Simulation summary

Q: What does r²SCAN + Boltzmann transport give for body-centered cubic Ta?
A: The phonon-limited resistivity at 295 K is 13.9 μΩ cm and the phonon-limited resistivity at 373 K is 17.8 μΩ cm.